Simulation summary

r2SCAN run on hafnium tantalum aluminum carbide Hf2Ta2AlC3 in P6_3/mmc finished: modulus of elasticity in shear = 166 GPa, E = 397 GPa, Poisson's coefficient ν = 0.20, crystal density = 12.1 g/cm^3, B = 219 GPa, universal elastic anisotropy index = 0.03
r²SCAN+rVV10 run on C16H16BrNO3 in P-1 finished: mean atoms-in-molecules (AIM) basin volume for C = 10.0 Å³, mean atoms-in-molecules (AIM) basin volume for H = 6.3 Å³, mean atoms-in-molecules (AIM) basin volume for O = 13.4 Å³, mean atoms-in-molecules (AIM) basin volume for N = 15.1 Å³, mean atoms-in-molecules (AIM) basin volume for Br = 36.6 Å³
r2SCAN run on Hf11Ni4Zn9 intermetallic in Cmmm finished: partial DOS of Hf 5d states at EF per eV and Hf atom = 0.70, partial DOS of Ni 3d states at EF per eV and Ni atom = 0.31, partial DOS of Zn 3d states at EF per eV and Zn atom = 0.014
r2SCAN run on UAl in Pmma finished: CIELAB lightness L* = 84, redness (a*) = 0.00, color parameter b* = -1, C* (CIELAB color) = 1
r2SCAN run on thallium cadmium fluoride Tl2CdF8 in C2/m finished: atomic volume = 15.2 Å³ per atom
r2SCAN run on Ba2MgAl7 intermetallic in P-4m2 finished: atomic volume = 24.4 Å³ per atom
r²SCAN+rVV10 shifted to the HSE06 gap run on C13H10ClNO in P-1 finished: 589 nm refractive index along an indicatrix axis inclined at 16° to b = 1.62, refractive index for 589 nm light polarised at an angle of 8° to the a-axis = 1.90, RI at 589 nm (34° from the c axis) = 2.16
r²SCAN+U run on Fe1 Li5 O8 Si2 in C2 finished: magnetization M = 0.00 μB per atom
r2SCAN run on thulium iron germanide TmFe6Ge6 in Immm finished: mean atoms-in-molecules (AIM) basin volume for Tm = 14.1 Å³, mean atoms-in-molecules (AIM) basin volume for Fe = 11.7 Å³, mean atoms-in-molecules (AIM) basin volume for Ge = 16.6 Å³
r2SCAN run on TiVMnCo in P4mm finished: Drude plasma energy ħΩ_p = 3.56 eV, RMS Fermi velocity = 2.76 ×10⁵ m/s, ρλ = 12.6 ×10⁻¹⁶ Ω m², minimum unscreened plasma frequency = 3.46 eV, highest plasma frequency ωp in any direction = 3.75 eV, ρ0λ along the best axis = 11.5 ×10⁻¹⁶ Ω m²
r²SCAN+rVV10 shifted to the HSE06 gap run on magnesium cadmium telluride MgCdTe2 in Amm2 finished: calculated blueshift of the absorption onset from the bandgap = 0.12 eV, E_onset (direct absorption, α = 10/μm) = 3.31 eV, absorption coefficient at 589 nm from direct transitions = 0.00 per μm, η_max of an ideal 0.5 μm thick solar cell (direct transitions only) = 14.8 %
r2SCAN run on hafnium ruthenium gallium silicide Hf2Ru5GaSi2 in P4/mbm finished: product of resistivity and electron mean free path along the least favourable axis = 45.6 ×10⁻¹⁶ Ω m²